[MACE-MPA-0 (machine-learned potential)] orthorhombic hafnium diselenide in Pca21: lowest optical phonon at the zone centre (negative if imaginary) = 43.74 cm⁻¹
[rVV10] monoclinic GeClBr in C2/m (remark: doubtful: it relaxed to a cell whose proportions differ from the given one's by over 8%): lowest optical phonon at the zone centre (negative if imaginary) = 42.64 cm⁻¹
[r²SCAN] rhombohedral LaAlB2O6 in R-3: lowest optical phonon at the zone centre (negative if imaginary) = 109.1 cm⁻¹, mean electronic relative permittivity = 3.265, long-wavelength refractive index (mean over directions) = 1.807, birefringence (extraordinary less ordinary index) = -0.079
[PET-OMat-S (machine-learned potential)] tetragonal HfZrInAl in P4mm: lowest optical phonon at the zone centre (negative if imaginary) = 86.34 cm⁻¹
[GGA-PBEsol] orthorhombic SrLuAgSe3 in Cmcm: lowest optical phonon at the zone centre (negative if imaginary) = 37.26 cm⁻¹
[GGA-PBEsol] Ga5AlAs2Sb4 in P3m1: lowest optical phonon at the zone centre (negative if imaginary) = 30.30 cm⁻¹
[PET-MAD-S 1.6 (machine-learned potential)] tetragonal Hf5BN4 in I4/m, at p = 6 GPa: lowest optical phonon at the zone centre (negative if imaginary) = 129.0 cm⁻¹
[r²SCAN] rhombohedral LaCoH6 in R-3m, biaxial ε∥ = -1.5%, (0001) plane: lowest optical phonon at the zone centre (negative if imaginary) = 107.0 cm⁻¹, mean electronic relative permittivity = 6.537, long-wavelength refractive index (mean over directions) = 2.557, birefringence (extraordinary less ordinary index) = 0.052
[PET-MAD-S 1.6 (machine-learned potential)] monoclinic BeZn5S4Te2 in Cm: lowest optical phonon at the zone centre (negative if imaginary) = 49.40 cm⁻¹
[r²SCAN] tetragonal BeCd4S5 in I-4, at p = 0.5 GPa: lowest optical phonon at the zone centre (negative if imaginary) = 62.61 cm⁻¹, mean electronic relative permittivity = 5.455, long-wavelength refractive index (mean over directions) = 2.336, birefringence (extraordinary less ordinary index) = 0.009
[GGA-PBEsol] orthorhombic HfNb5 in Cmmm: lowest optical phonon at the zone centre (negative if imaginary) = 92.98 cm⁻¹
[GGA-PBEsol] rhombohedral GaAl3P2Bi2 in R3m, biaxial ε∥ = +1.5%, (0001) plane: lowest optical phonon at the zone centre (negative if imaginary) = 27.07 cm⁻¹
[r²SCAN] trigonal InGa2Al3P6 in P3m1: lowest optical phonon at the zone centre (negative if imaginary) = 46.78 cm⁻¹, mean lattice thermal conductivity at 300 K = 37.13 W/(m K), lattice thermal conductivity across the c axis at 300 K = 45.35 W/(m K), mean lattice thermal conductivity at 300 K with a single isotope of each element = 37.66 W/(m K)
[BEEF-vdW] tetragonal BeMgSi2As4 in I-42m, keeping the BeMgGe2As4 lattice: lowest optical phonon at the zone centre (negative if imaginary) = 97.45 cm⁻¹
[r²SCAN] hexagonal InGaScP3 in P63mc: lowest optical phonon at the zone centre (negative if imaginary) = 23.23 cm⁻¹
[PET-OMat-S (machine-learned potential)] orthorhombic VAl2 in Cmmm: lowest optical phonon at the zone centre (negative if imaginary) = 182.1 cm⁻¹
[rVV10] rhombohedral GeAs2STe3 in R3m: lowest optical phonon at the zone centre (negative if imaginary) = 14.07 cm⁻¹
[r²SCAN] AgBi2AsS2 in I-4m2, at 1 GPa: lowest optical phonon at the zone centre (negative if imaginary) = 16.62 cm⁻¹
[r²SCAN] FeB-type manganese monoboride in Pnma, biaxial ε∥ = +2%, (100) plane: lowest optical phonon at the zone centre (negative if imaginary) = 242.6 cm⁻¹
[GGA-PBEsol] Ga5N4Sb in Imm2: lowest optical phonon at the zone centre (negative if imaginary) = 66.21 cm⁻¹
[GGA-PBEsol] tetragonal Fe6GaGe in P4/mmm: lowest optical phonon at the zone centre (negative if imaginary) = 151.3 cm⁻¹
[MACE-MPA-0 (machine-learned potential)] rhombohedral ScInCO in R-3m: lowest optical phonon at the zone centre (negative if imaginary) = 46.36 cm⁻¹
[LDA] trigonal Cu2Al3 in P-3m1: lowest optical phonon at the zone centre (negative if imaginary) = 125.0 cm⁻¹
[GGA-PBEsol] Mg2PbSnSe4 in Pmm2: lowest optical phonon at the zone centre (negative if imaginary) = 32.90 cm⁻¹
[GGA-PBEsol] orthorhombic HfPt3Zr4N2 in Fmmm: lowest optical phonon at the zone centre (negative if imaginary) = -199.9 cm⁻¹
[HSE12] Sc3GeSe2 in Immm, +1.5% uniaxial strain along [100]: lowest optical phonon at the zone centre (negative if imaginary) = 110.2 cm⁻¹
[vdW-DF3-opt2] hexagonal NaAgS in P63/mmc: lowest optical phonon at the zone centre (negative if imaginary) = 32.74 cm⁻¹
[r²SCAN] rhombohedral CaGeTe2 in R-3m, at p = 1 GPa: lowest optical phonon at the zone centre (negative if imaginary) = 53.17 cm⁻¹, mean electronic relative permittivity = 12.09, long-wavelength refractive index (mean over directions) = 3.476
[optB88-vdW] Al2GaAs3 in R3: lowest optical phonon at the zone centre (negative if imaginary) = 55.94 cm⁻¹
[MACE-MPA-0 (machine-learned potential)] cubic V6CuAu in Pm-3: lowest optical phonon at the zone centre (negative if imaginary) = 83.99 cm⁻¹
[GGA-PBEsol] orthorhombic Ba2CdO3 in Immm: lowest optical phonon at the zone centre (negative if imaginary) = -137.6 cm⁻¹, mean electronic relative permittivity = 5.021, long-wavelength refractive index (mean over directions) = 2.241
[PET-OMAD-S (machine-learned potential)] monoclinic SrBa2PbTeSe3 in Pm: lowest optical phonon at the zone centre (negative if imaginary) = 23.11 cm⁻¹